Task: estimate the LAK + Landauer transport result for Mg at the Σ3(111)[1-10] symmetric tilt CTB of fcc Ir (sitting substitutionally on Ir positions, solute excess counted as 5.21 solute atoms per nm²) (remark: the same calculation in r2SCAN missed its lab check on pure metals' clean boundaries; may not be converged).
Answer: added area-specific resistance vs. the undoped boundary 0.63 fΩ m², area-specific resistance 0.730 fΩ m², 1 − T̄ (T̄ = mean electron transmission probability) 57.6 % and Landauer conductance per unit area 0.7889 ×10¹⁵ S/m²